DFT results

| Compound | Symmetry | Functional | Maximum long-time d-shell magnetic moment in the paramagnetic phase [μ_B] | max. instantaneous d moment [μ_B] |
|---|---|---|---|---|
| ZrCrNb2C4 | C2/m | PBEsol+DMFT | 1.507 | 2.340 |